First-principles data

Calculations on Ca₃Cu₂Al₇ (#166) (r²SCAN geometry) with r2SCAN meta-GGA yield a product ρλ of resistivity and mean free path (constant mean free path, along a) of 13.6 ×10⁻¹⁶ Ω m², a product ρλ of resistivity and mean free path (constant mean free path, along c) of 24.0 ×10⁻¹⁶ Ω m² and a product ρλ of resistivity and mean free path (constant mean free path, from the conductivity's mean over directions) of 15.9 ×10⁻¹⁶ Ω m².
Calculations on an interstitial O2 molecule in amorphous InGaZnO4 with HISS (remark: a learned potential made the glass; not checked against measurements, and a related check on crystals missed) yield a standard deviation over sites beside voids of the transition level (0/-2) of 0.20 eV, a standard deviation over sites beside voids of the transition level (0/-1) of 0.41 eV and a standard deviation over sites beside voids of the transition level (-1/-2) of 0.19 eV.